DFT results

Calculations on the (110) facet of Ga₂SiSe in I4̄2d (6.0 Å thick film) with HISS yield a calculated bandgap energy of 1.0 eV.
Calculations on the (110) surface of ZrRuRhGa in F-43m (8.8 Å film) with r2SCAN+SOC yield a calculated bandgap energy of 0.0 eV.
With HISS+SOC, we obtain for the (010) facet of MgSbSe₂Br in C2/m (7.9 Å thick film) a calculated bandgap energy of 2.7 eV.
With hybrid DFT (HSE06), we obtain for the (100) facet of Zr₂MoN₃ in C2/m (11.4 Å thick film) a calculated bandgap energy of 0.0 eV.